{"compound": "ZrMo2 Laves phase", "system": "neutral vacant Zr site, cell size N_atoms = 24", "method": "DFT (LDA)", "density of states within about 0.4 eV of the Fermi level [states/eV per atom]": 0.850}
{"compound": "trigonal GeSi3C3Sn", "space_group": "P3m1", "system": "In atom occupying a Si lattice site (next to 3 C), 1 out of 12", "method": "DFT-PBEsol", "density of states within about 0.4 eV of the Fermi level [states/eV per atom]": 0.091}
{"compound": "rock salt yttrium phosphide", "space_group": "Fm-3m", "method": "DFT-PBE", "density of states within about 0.4 eV of the Fermi level [states/eV per atom]": 0.106}
{"compound": "tetragonal chromium disilicide", "space_group": "I4/mmm", "system": "neutral vacant Cr site, cell size N_atoms = 27", "method": "DFT-PBE", "density of states within about 0.4 eV of the Fermi level [states/eV per atom]": 0.177}
{"compound": "hexagonal TiMoN2", "space_group": "P-6", "system": "Nb atom occupying a Mo lattice site (site 1 of 3), with 11.1% niobium", "method": "DFT-PBEsol", "density of states within about 0.4 eV of the Fermi level [states/eV per atom]": 0.197}
{"compound": "rhombohedral SrCu2Ga", "space_group": "R-3m", "system": "Cd atom occupying a Ga lattice site, with 12.5% cadmium", "method": "DFT-PBEsol", "density of states within about 0.4 eV of the Fermi level [states/eV per atom]": 0.456}
{"compound": "L21 NbRu2Al", "system": "Hg atom occupying an Al lattice site, 1 out of 8", "method": "DFT-r2SCAN", "density of states within about 0.4 eV of the Fermi level [states/eV per atom]": 0.236}
{"compound": "rhombohedral copper indium diselenide", "space_group": "R3m", "system": "Ge atom occupying an In lattice site, 1 out of 7", "method": "DFT-r2SCAN", "density of states within about 0.4 eV of the Fermi level [states/eV per atom]": 0.162}